Computed values

crystal & symmetry & functional & result \\
\hline
cubic LaPt4Ge12 & Im-3, No. 204 & r2SCAN & n(Ge 4s) per atom summed over filled states 1.5; normalized first moment of the occupied Ge 4s projected density of states about EF -8.22 eV; n(Ge 4p) per atom summed over filled states 2.6; normalized first moment of the occupied Ge 4p projected density of states about EF -3.21 eV \\
MgPd2Sb & P4/mmm & r2SCAN & n(Pd 4d) per atom summed over filled states 9.5; normalized first moment of the occupied Pd 4d projected density of states about EF -3.30 eV; n(Sb 5s) per atom summed over filled states 1.7; normalized first moment of the occupied Sb 5s projected density of states about EF -9.99 eV; n(Sb 5p) per atom summed over filled states 3.7; normalized first moment of the occupied Sb 5p projected density of states about EF -4.20 eV \\
rhombohedral ScCr(BO3)2 & R-3, No. 148 & r2SCAN+U & magnetic moment per atom 0.3 μ_B/atom \\
orthorhombic Ca2CuUS5 & Cmc2_1, No. 36 & r2SCAN & energy offset ΔE to the next same-spin valence band 0.00 eV \\
tetragonal HfZr4Ru5 & P4/mmm, No. 123 & r2SCAN & Hf 5d contribution to N(EF) in states per eV per Hf atom 0.19; Zr 4d contribution to N(EF) in states per eV per Zr atom 0.26; Ru 4d contribution to N(EF) in states per eV per Ru atom 0.17 \\
Cs3VO3S & P21/m & r2SCAN+rVV10 & energy separation between the two highest valence bands 0.00 eV \\
monoclinic Zr3Co4Ga2 & C2/m, No. 12 & r2SCAN & cell volume per atom 16 Å3/atom \\
SrMnAsF & P4/nmm & r2SCAN & mean Bader charge on strontium atoms 1.61 e; mean Bader charge on manganese atoms 0.76 e; mean Bader charge on arsenic atoms -1.50 e; mean Bader charge on fluorine atoms -0.87 e \\